Q: What does PBEsol on HSE06 geometries give for an Y-for-Hf substitution next to an Al-for-Hf substitution in polar orthorhombic HfO2 in Pca21 (charge -1, spin 1/2, about C1 symmetry, nucleus: Hf with 7 O at 2.06 to 2.30 Å, 3.58 Å from the atom with the most spin) (remark: this charge is never the stable one; the electron may be partly the host's own)?
A: The ∫(ρ↑ − ρ↓) dV over the atom's Voronoi cell is -0.001 electrons.